Simulation summary

r2SCAN run on Li2AgF6 (P42/mnm) finished: energy to give off F2 = 0.27 eV per molecule, mass that the first step gives off as F2 = 8.1 %